N-doped 4H-SiC (P6₃mc, 1.3×10²¹ cm⁻³, 2.78% of C sites substituted), neutral dopant in a periodic supercell, hexagonal site with 4 Si neighbors, undoped r2SCAN lattice parameters, 3m site symmetry, without SOC; TASK on r²SCAN geometries (remark: the same calculation in HSE06 missed its lab check; another form is close in energy, and other methods may prefer it); theoretical change in the band gap (undoped host with as many electrons in jellium) -0.035 eV; optical effective mass (undoped host with as many electrons in jellium) 0.427 m_e; unscreened plasma energy (undoped host with as many electrons in jellium) 2.08 eV
the asymmetric 103° grain boundary (2 -1 2)/(1 3 -4) in MnP-type RhSi; r2SCAN meta-GGA; radius of the largest interstitial hole, to the nearest nucleus 2.22 Å
CCHCHC* dissociation into CHCHC* and C* on Mo(321); rev-vdW-DF2 (remark: not checked against measurements); reaction energy (each species adsorbed separately) 0.00 eV
MgAl2O4 spinel (space group Fd-3m), interstitial Cl; DD-RSH-CAM (remark: the guest may have taken a host atom's site); distance from the Cl atom to its nearest neighbour, Al (charge 0) 2.30 Å; distance from the Cl atom to its nearest neighbour, Al (charge -1) 2.30 Å